Simulation summary

- Rb2Cu2Cl5 in Pnma: HSE (remark: the magnetic order is undecided) net moment 0.11 μB per atom